Simulation summary

ZnRh2NiC (P4/mmm, #123) was studied in HSE, where its lowest ω_opt(Γ) (< 0 if imaginary) equals 105.3 1/cm.
SnTiS2Se2 (P3m1, #156) (at 4 GPa) was studied in r2SCAN+rVV10, where its lowest ω_opt(Γ) (< 0 if imaginary) equals 24.53 1/cm.
Within r²SCAN, Mg2B (P-3m1, #164) is found to have a lowest ω_opt(Γ) (< 0 if imaginary) of 78.82 1/cm.
MgCdZnO3 (P3m1, #156) (-0.5% biaxial strain in the (0001) plane) was studied in GGA-PBEsol, where its lowest ω_opt(Γ) (< 0 if imaginary) equals 47.83 1/cm, its lattice thermal conductivity at 300 K, averaged over x, y and z equals 15.21 W m-1 K-1, its lattice contribution to the thermal conductivity normal to the c axis at 300 K equals 18.98 W m-1 K-1, its c-axis phonon thermal conductivity κ_ph at T = 300 K equals 7.669 W m-1 K-1 and its mean κ_lat of the monoisotopic crystal at T = 300 K equals 16.13 W m-1 K-1.
Na3Mg2BiO6 (C2/m) was studied in GGA-PBEsol, where its lowest ω_opt(Γ) (< 0 if imaginary) equals 150.4 1/cm.
Li2PbI4 (C2/m, #12) was studied in GGA-PBEsol, where its lowest ω_opt(Γ) (< 0 if imaginary) equals 19.27 1/cm, its direction-averaged optical dielectric constant equals 4.817 and its long-wavelength index of refraction (isotropic average) equals 2.195.
Within GGA-PBEsol, CsRbCaCl4 (I4mm, #107) (-2.4% biaxial strain in the (001) plane) is found to have a lowest ω_opt(Γ) (< 0 if imaginary) of 30.48 1/cm, a direction-averaged optical dielectric constant of 2.654, a long-wavelength index of refraction (isotropic average) of 1.629 and a signed birefringence (n_ε − n_ω) of -0.004.
Within PET-OMat-S (machine-learned potential), Ga3AlP2Sb2 (Amm2, #38) is found to have a lowest ω_opt(Γ) (< 0 if imaginary) of 45.98 1/cm, a lattice thermal conductivity at 300 K, averaged over x, y and z of 17.59 W m-1 K-1 and a mean κ_lat of the monoisotopic crystal at T = 300 K of 18.01 W m-1 K-1.
Within GGA-PBEsol, Pb5Se4Te (R-3m, #166) (+1% biaxial strain in the (0001) plane) is found to have a lowest ω_opt(Γ) (< 0 if imaginary) of 30.99 1/cm.
Within GGA-PBEsol, Gd2CN2O2 (P-3m1, #164) is found to have a lowest ω_opt(Γ) (< 0 if imaginary) of 91.84 1/cm.
Within PET-OMat-S (machine-learned potential), Pd2CuAl (Cmmm, #65) is found to have a lowest ω_opt(Γ) (< 0 if imaginary) of -35.35 1/cm.
Within PET-OMat-S (machine-learned potential), Ga2AlB2P5 (R3m) is found to have a lowest ω_opt(Γ) (< 0 if imaginary) of 63.38 1/cm.
BaAlSiF (P4/nmm, #129) was studied in PET-MAD-S 1.6 (machine-learned potential), where its lowest ω_opt(Γ) (< 0 if imaginary) equals 87.08 1/cm.
Within PET-OMat-S (machine-learned potential), BeZn4S3Te2 (R3m, #160) (+2% biaxial strain in the (10-10) plane, other dimensions held) is found to have a lowest ω_opt(Γ) (< 0 if imaginary) of 34.25 1/cm.
Within r²SCAN, Bi2Se3 (P21/m, #11) is found to have a lowest ω_opt(Γ) (< 0 if imaginary) of 37.27 1/cm.
ilmenite-type ZnGeO3 was studied in GGA-PBEsol, where its lowest ω_opt(Γ) (< 0 if imaginary) equals 125.8 1/cm, its lattice thermal conductivity at 300 K, averaged over x, y and z equals 8.887 W m-1 K-1, its lattice contribution to the thermal conductivity normal to the c axis at 300 K equals 10.04 W m-1 K-1, its c-axis phonon thermal conductivity κ_ph at T = 300 K equals 6.588 W m-1 K-1 and its mean κ_lat of the monoisotopic crystal at T = 300 K equals 9.034 W m-1 K-1.